With r²SCAN with HSE06 band edges, we obtain for Hf2Ni on GaAs(001) (remark: this method failed its lab check) an electron Schottky barrier of 0.36 eV and a hole Schottky barrier of 0.87 eV.

Calculations on In0.25Al0.75As/In0.5625Al0.125Ga0.3125As0.5P0.5, pseudomorphic on AlP0.5625Sb0.4375(001) with HSE06 + SOC yield a conduction band offset (In0.5625Al0.125Ga0.3125As0.5P0.5 relative to In0.25Al0.75As) of -0.462 eV, a valence band offset (In0.25Al0.75As relative to In0.5625Al0.125Ga0.3125As0.5P0.5) of -0.120 eV, a theoretical bandgap of In0.25Al0.75As of 1.929 eV and a theoretical bandgap of In0.5625Al0.125Ga0.3125As0.5P0.5 of 1.347 eV.

Calculations on Pd(001) bonded to polar orthorhombic hafnia-structured HfO2(210) with r²SCAN+rVV10 (remark: this method failed a lab check: a work of adhesion's change between two substrates) yield a work of separation (WoS) of 1.49 J m⁻², a work of adhesion Wad (at most 2γ_metal) of 1.49 J m⁻² and a wetting angle of 107 degrees.

With r²SCAN with HSE06 band edges, we obtain for a TiSi contact to Si(111), with segregated Sr (remark: this method failed its lab check) an electron Schottky barrier of 0.36 eV and a hole Schottky barrier of 0.75 eV.

With r²SCAN+rVV10, we obtain for I-42d MgGeP2(110) on I-42d CuGaSe2(110) a work of separation (WoS) of 1.52 J m⁻², a shortest interatomic distance across the interface of 2.22 Å and a dipole at the interface of -0.18 eV.

With r2SCAN, we obtain for a NbRh contact to β-Ga2O3(010) a γ_int of -0.66 J m⁻².

With r²SCAN+rVV10, we obtain for Fe(110) bonded to CoO-ended PtCoO2(01−11) a work of separation (WoS) of 3.14 J m⁻², a work of adhesion Wad (at most 2γ_metal) of 3.14 J m⁻², a wetting angle of 84 degrees and a metal–substrate distance of 1.16 Å.

With r²SCAN+rVV10 with HSE06 band edges, we obtain for a HfSeS/Mo0.5W0.5Se2 heterobilayer a conduction band offset (HfSeS relative to Mo0.5W0.5Se2) of -1.018 eV.

Calculations on orthorhombic Li2PdO2(001) with a cubic VIr3(100) overlayer with r²SCAN+rVV10 yield a shortest interatomic distance across the interface of 1.92 Å and an interfacial dipole energy of 2.31 eV.

Calculations on a PdS2/CdI2 heterobilayer with r²SCAN+rVV10 with HSE06 band edges (remark: this method failed a lab check: barrier for holes) yield a valence band offset (CdI2 relative to PdS2) of -0.488 eV.

Calculations on the cubic GaP(110)/tetragonal AlGaAs2(100) [zincblende (110)] interface, coincidence cell 3 with r²SCAN+rVV10 with HSE06 band edges (remark: this method missed its lab check) yield a valence band offset (GaP relative to AlGaAs2) of -0.22 eV and a conduction band offset (GaP relative to AlGaAs2) of 0.25 eV.

Calculations on Os(0001) bonded to Ta3N5(011) with r²SCAN+rVV10 yield a metal–substrate distance of 1.40 Å.

Calculations on rhombohedral Mo3Te4(01-12) on top of cubic PbS(110) with r²SCAN+rVV10 with HSE06 band edges (remark: this method failed a lab check: a barrier's change between two metals on one substrate) yield a hole Schottky barrier of 0.12 eV.

With r²SCAN+rVV10, we obtain for cubic Cu2O(110) with an orthorhombic LaYO3(100) overlayer a work of interfacial separation of 1.54 J m⁻², a shortest interatomic distance across the interface of 1.79 Å and an interfacial dipole energy of -1.08 eV.

With r²SCAN+rVV10, we obtain for orthorhombic Cu3Al(021) with a hexagonal TaB2(10-11) overlayer a work of interfacial separation of 2.82 J m⁻², a shortest interatomic distance across the interface of 2.10 Å and a Φ(TaB2) − Φ(Cu3Al) of -0.31 eV.

With r²SCAN+rVV10, we obtain for tetragonal CaMoO4(101) with an orthorhombic Cu3Al(001) overlayer a shortest interatomic distance across the interface of 1.87 Å and an interfacial dipole energy of 1.76 eV.

With r²SCAN+rVV10, we obtain for Fm-3m Al(110) on P-4m2 InGaP2(112) [zincblende (110)] (remark: this method failed a lab check: work of separation) a work of interfacial separation of 1.22 J m⁻².

Calculations on the largely disordered BaRu–amorphous ZrO2 interface, with 2 O/nm² at the interface with r2SCAN (remark: a learned potential made the glass; this method failed its lab check) yield a metal gate effective work function of 3.488 eV.

With r²SCAN+rVV10, we obtain for Pt3Sn(111) on GaN(11−20) (wurtzite structure) a metal–substrate distance of 2.17 Å.

With r2SCAN, we obtain for an Au3Cu contact to AlGaN2(000-1) a γ_int of 1.74 J m⁻².

With r²SCAN+rVV10 with HSE06 band edges, we obtain for a MoSe2/HfNBr heterobilayer (remark: this method failed a lab check: barrier for holes) a valence band offset (HfNBr relative to MoSe2) of -1.383 eV.

Calculations on the largely disordered CdNi–amorphous Al2O3 interface, with 2 O/nm² at the interface with r²SCAN with HSE06 band edges (remark: a learned potential made the glass; doubtful) yield a hole Schottky barrier of 3.987 eV.

With r2SCAN, we obtain for a Hf2Ga3 contact to diamond(001) a γ_int of 3.65 J m⁻².

Calculations on SiO2(100) (P41212) with a cubic CdO(100) overlayer with r²SCAN+rVV10 yield a shortest interatomic distance across the interface of 1.64 Å.

With r²SCAN+rVV10, we obtain for In(101) bonded to W2B(101) a work of separation (WoS) of 2.88 J m⁻², a work of adhesion Wad (at most 2γ_metal) of 1.03 J m⁻², a wetting angle of 0 degrees and a metal–substrate distance of 1.99 Å.

With r²SCAN+rVV10, we obtain for Ia-3 Tm2O3(110) on Fm-3m PbSe(110) a work of interfacial separation of 0.77 J m⁻², a shortest interatomic distance across the interface of 2.27 Å and an interfacial dipole energy of -1.03 eV.

Calculations on crystalline Nb3Ni on amorphous HfSiO4 with 7 O/nm² between them with r²SCAN with HSE06 band edges (remark: a learned potential made the glass; doubtful) yield a hole Schottky barrier of 4.385 eV.

With r²SCAN+rVV10, we obtain for orthorhombic Cu3PSe4(010) with an orthorhombic ZrPtGe(001) overlayer a shortest interatomic distance across the interface of 2.47 Å and an interfacial dipole energy of -0.10 eV.

With r²SCAN+rVV10, we obtain for hexagonal WC(11-20) with a SiO2(101) (P41212) overlayer (remark: an idealized interface; this method failed its lab check) an inverse interfacial capacitance density including ionic relaxation of -1.0 m²/F and a relaxed-ion interfacial contribution to the equivalent oxide thickness of -0.3 Å.

With HSE06, we obtain for In_Si at the TiSi(101)/Si(001) interface (1.69×10¹⁴ cm⁻²) (remark: an idealized interface; the same calculation in r2SCAN failed its lab check) an electron SBH of 0.63 eV and a valence-band Schottky barrier of 0.53 eV.

Calculations on the monoclinic ZrS3(001)/rhombohedral YOF(0001) interface with r²SCAN+rVV10 with HSE06 band edges yield a valence band offset (ZrS3 relative to YOF) of 0.88 eV and a conduction band offset (ZrS3 relative to YOF) of -3.81 eV.

With r²SCAN+rVV10 with HSE06 band edges, we obtain for the tetragonal AgLaOS(001)/tetragonal InGaSb2(001) [zincblende (100)] interface a valence band offset (AgLaOS relative to InGaSb2) of -1.06 eV and a conduction band offset (AgLaOS relative to InGaSb2) of 1.22 eV.